harmonic transition-state theory on r²SCAN+rVV10//rev-vdW-DF2 run on conversion of adsorbed CpIr(cod) into adsorbed CpIr(cyclo[CCH₂CH₂CHCHCH₂CH₂CH]) plus adsorbed H on iridium (100), cod: 1,5-cyclooctadiene (remark: the same calculation in rev-vdW-DF2 missed its lab check on barriers) finished: log10 of the forward rate constant in s⁻¹ (200 °C) = 5.7, log10 of the forward rate constant in s⁻¹ (300 °C) = 7.0, log10 of the forward rate constant in s⁻¹ (400 °C) = 7.9, log10 of the reaction probability per collision from the gas (300 °C) = 0.0
harmonic transition-state theory on RPBE//rev-vdW-DF2 run on MoO₂Cl₂* ⟶ MoO₂Cl* + Cl* on a 7.4 nm⁻² Cl-precovered, Si-terminated Mo₃Si(110) surface, 1.35 nm² surface supercell (remark: the layer rearranges into a higher form than its reference, and a lower one may exist; the barrier may be too high, as the path starts above the reactants' lowest state; the saddle is mainly another motion than the bond's breaking; may be too fast, as any rise to the separated fragments isn't counted; the reactant is unbound in this method, so this means little) finished: log10 of the forward rate constant in s⁻¹ (200 °C) = -3.3, log10 of the forward rate constant in s⁻¹ (300 °C) = -0.5, log10 of the forward rate constant in s⁻¹ (400 °C) = 1.5